Computed values

[HSE06-D3(BJ)//r2SCAN+rVV10] OH-terminated amorphous SiO2 (4.1 OH nm⁻²), reaction [C5H13O2Si]* + Mo(CO)6 → [C5H13O2Si]Mo(CO)5* + CO at a full inhibitor layer of trimethoxy(propyl)silane (bound by Si(nPr)(OMe)3 + H* → SiC5H13O2* + CH4O; 2.8 per nm²), lateral cell area: 1.45 nm² (remark: not checked against measurements; one patch of a glass that a learned potential made; the slab has a lower form): transition-state energy (relative to the separated reactants) = 1.17 eV, activation barrier (from the adsorbed state) = 1.69 eV, reaction energy (from the separated reactants to the adsorbed products) = 0.83 eV, reaction energy (from the separated reactants to the separated products) = 0.84 eV
[r2SCAN+rVV10] clean W(110), reaction ZrCl4 → ZrCl3* + Cl* at a full inhibitor layer of aniline (bound by aniline → C6H6N* + ½ H2; 2.0 per nm²), less one molecule per cell,, lateral cell area: 1.48 nm² (remark: not checked against measurements): transition-state energy (relative to the separated reactants) = -3.60 eV, activation barrier (from the adsorbed state) = 0.23 eV, reaction energy (from the separated reactants to the adsorbed products) = -3.61 eV
[HSE06-D3(BJ)//r2SCAN+rVV10] OH-terminated amorphous Al2O3 (7.2 OH nm⁻²), reaction O-[C4H12NSi]* + HfCl4 → O-HfCl3* + [C4H12NSi]Cl at a full inhibitor layer of bis(dimethylamino)dimethylsilane (bound by SiMe2(NMe2)2 + H* → SiC4H12N* + C2H7N; 1.8 per nm²), lateral cell area: 1.11 nm² (remark: not checked against measurements; an unconfirmed saddle; one patch of a glass that a learned potential made; the slab has a lower form): transition-state energy (relative to the separated reactants) = 0.54 eV, activation barrier (from the adsorbed state) = 2.14 eV
[rev-vdW-DF2//r2SCAN+rVV10] OH-terminated amorphous HfO2 (6.7 OH nm⁻²), reaction [C2H3O2]* + Hf(NEtMe)4 → NEtMe* + [C2H3O2]Hf(NEtMe)3* (Hf(NEtMe)4 = tetrakis(ethylmethylamido)hafnium) at a full inhibitor layer of acetic acid (bound by AcOH + OH* → C2H3O2* + H2O; 6.7 per nm²), less one molecule per cell,, lateral cell area: 1.19 nm² (remark: not checked against measurements; an unconfirmed saddle; one patch of a glass that a learned potential made): transition-state energy (relative to the separated reactants) = 1.27 eV
[rev-vdW-DF2//r2SCAN+rVV10] clean Ru(0001), reaction HfCl4 → HfCl3* + Cl* at a full inhibitor layer of trimethylamine (bound by NMe3 → C3H8N* + ½ H2; 3.2 per nm²), less one molecule per cell,, lateral cell area: 1.57 nm² (remark: not checked against measurements): transition-state energy (relative to the separated reactants) = -1.56 eV, activation barrier (from the adsorbed state) = 0.42 eV, shift of the transition-state energy by the inhibitor (inhibited less uninhibited surface, each at its best site) = 0.77 eV, reaction energy (from the separated reactants to the adsorbed products) = -1.82 eV
[HSE06-D3(BJ)//r2SCAN+rVV10] a-Si3N4 with an areal density of 4.3 per nm² for NH2 and 4.3 per nm² for NH, reaction Mo(CO)6 → Mo(CO)5* + CO at a full inhibitor layer of HCOOH (bound by HCOOH + NH2* → CHO2* + NH3; 4.3 per nm²), less one molecule per cell,, lateral cell area: 1.16 nm² (remark: not checked against measurements; its edge-sharing tetrahedra may be unusually reactive; one patch of a glass that a learned potential made; the slab has a lower form): transition-state energy (relative to the separated reactants) = 0.63 eV, activation barrier (from the adsorbed state) = 1.33 eV, shift of the transition-state energy by the inhibitor (inhibited less uninhibited surface, each at its best site) = 0.14 eV, reaction energy (from the separated reactants to the adsorbed products) = -0.10 eV, reaction energy (from the separated reactants to the separated products) = 0.18 eV